Computed values

formula  symmetry  system  functional  remark  result
Fe6Ga2Al  C2/m  (100) face, 5.9 Å film  DFT (PBEsol)  -  near-Fermi-level density of states (DOS, window half-width ≈ 0.2 eV) 0.628 states/eV per atom; degree of spin polarisation around EF -36.32 %; largest local spin magnetic moment μ_spin 2.878 μB
NbCo2Cu  Fm-3m  Ag_Cu, 1 in 8  DFT (PBEsol)  -  near-Fermi-level density of states (DOS, window half-width ≈ 0.4 eV) 0.617 states/eV per atom
YNi4Sb2  P42/mnm  (100) surface, 11.1 Å film  hybrid DFT (HSE06)  doubtful: it includes the strain energy of another functional's geometry  surface energy 1.22 J/m²
LiRuO3  Pnma  -  DFT (PBEsol)  -  calculated band gap 0.00 eV